DFT results

crystal, symmetry, case, functional, remark, result, measured
cubic Ti6PdAu, No. 200, -, EAM (force field), -, bulk modulus B_0 110 GPa, -
tetragonal Al4PAs2Sb, No. 115, -, GGA-PBEsol, doubtful, direction-averaged optical dielectric constant 9.937; isotropically averaged refractive index n(λ → ∞) 3.152, -
TiS2Br2, C2/m, -, PET-OMat-S+D3(BJ) (machine-learned potential), -, G_VRH 14.41 GPa; VRH-averaged elastic modulus E 36.02 GPa; highest Γ-point phonon frequency of the simulation cell 559.5 1/cm; isotropic Poisson ratio (VRH) 0.250, -
triclinic SnPbW2S8, No. 1, -, rVV10, -, mean interatomic distance between lead and its 6 nearest neighbouring atoms 2.887 angstrom, -
cubic Sr3GaO, No. 221, -, GGA-PBEsol, -, volume 26.0 Å^3/atom, -
rhombohedral MgZnO2, No. 160, -, evGW0@r2SCAN, -, calculated bandgap 4.08 eV, Mg0.5Zn0.5O (alloy): band gap = 4.5 eV (film)
WMoCoAl, F-43m, -, r²SCAN, -, lowest zone-centre optic mode frequency (negative when imaginary) 163.6 1/cm, -
rhombohedral Pb2CdSnS4, No. 166, in the Pb2CdSnSe4 lattice, DFT-LDA, -, calculated lowest direct bandgap 0.496 eV, -